Computed values

Formula	Space group	System	Method	Remark	Result	measured
Pd3Na2O4	Immm	[001] axis strained uniaxially by -1%	MACE-MPA-0 (machine-learned potential)	without LO-TO splitting	top optical phonon 519 cm⁻¹	-
HgMg3S4	P-43m	biaxial ε∥ = +1%, (110) plane	MACE-MPA-0 (machine-learned potential)	-	energy relative to the unstrained cell 1.353 meV/atom; mean in-plane stress, positive in tension 0.897 GPa	-
Mg3RbCs2H9	R-3m	[11-20] axis strained uniaxially by -2%	DFT-HSE06	-	lowest optical phonon at the zone centre (negative if imaginary) 55.71 cm⁻¹	-
tetragonal tungsten(VI) oxide	P4/nmm	-	DFT-PBEsol	-	energy of formation -2.2 eV per atom	WO3 (P21/c): formation enthalpy -201.45 kcal/mol (298 K, yellow form)